Calculated properties

compound  symmetry  system  functional  remark  result  expt.
LuYCo₄  F4̄3m, no. 216  neutral V_Y, 24-atom cell, chemical potentials of the pure elements  DFT-PBE  doubtful  formation energy 1.5 eV  -
Sn₄Ge₈SeS₃Te₈  P3m1, no. 156  -  DFT-PBE  -  theoretical density 5.609 g cm⁻³; mean nearest-neighbour (NN) spacing 2.814 Å; unit cell dimension a 8.406 Å; c 10.89 Å; mean separation ⟨d⟩ between selenium and its 6 closest neighbors 2.978 Å; mean separation ⟨d⟩ between sulfur and its 6 closest neighbors 2.943 Å  -
BaPtAs  P213  (001) surface, 6.8 Å film  PET-OMat-S (machine-learned potential)  -  surface energy σ 0.6 J m-2  -
beta-LiPb  Pm3̄m, no. 221  -  DFT-r2SCAN  doubtful: it includes the strain energy of another functional's geometry  E_form -0.3 eV/atom  formation enthalpy -61.2 kJ/mol (β-brass type, 298 K)
ordered SnSe₀.₈₇₅S₀.₁₂₅  Cm, no. 8  -  rev-vdW-DF2  -  mixing enthalpy with respect to Pnma SnS and Pnma SnSe 2.364 meV atom⁻¹  -
ZrMo₂O₈  P3̄m1, no. 164  isolated sheet, 3 monolayers  PBE0@PBE  -  E_vac − E_CBM 4.7 eV  -
Zn2PI  R3m  sheet, 2 layers  PBE+D3(BJ)  -  cleavage energy 0.3 J m-2  -
(010) ZrO₂ surface  Pnma, no. 62  thickness t = 4.0 Å  DFT-r2SCAN  doubtful: it includes the strain energy of another functional's geometry  surface energy σ 0.6 J m-2  ZrO2 (amorphous): mean surface energy 0.7 J/m² (surface enthalpy, derived from calorimetric data)
(110) Heusler Co₂MnGa surface  -  thickness t = 8.0 Å  SevenNet-0 (machine-learned potential)  -  surface energy σ 1.8 J m-2  -
(111) β-Co surface  -  thickness t = 15.9 Å  DFT-PBEsol  doubtful  surface energy σ 3.1 J m-2  Co (Fm-3m): mean surface energy 1.95 J/m² (solid-vapour, near melting point)
LaCuOS  Cmme  Mg substituting for Cu, under +0.5% of biaxial strain in the (110) plane, 25% Mg  LAK  doubtful  M_tot per cell 0.460 μB; maximum local spin moment 0.032 μB  -
HfZrBr₃Cl₃  P31m, no. 157  -  rev-vdW-DF2  doubtful  near-Fermi-level density of states (DOS, window half-width ≈ 0.4 eV) 0.284 states/eV per atom  -
pyrite-type NiAs₂  Pa3̄, no. 205  neutral V_Ni, 24-atom host supercell  DFT-PBE  -  near-Fermi-level density of states (DOS, window half-width ≈ 0.4 eV) 0.431 states/eV per atom  -
(100) Fe₆AlAsN₂ surface  I4̄2m, no. 121  thickness t = 7.8 Å  DFT-PBEsol  doubtful: it includes the strain energy of another functional's geometry  surface energy σ 2.2 J m-2  -
C  R3̄m, no. 166  isolated sheet, 3 monolayers  DFT (LDA)  -  cleavage energy 0.1 J m-2  -
BN  P-6m2  sheet, 3 layers  GLLB-SC  -  m_h* (harmonic average over directions) 1.627 m0  -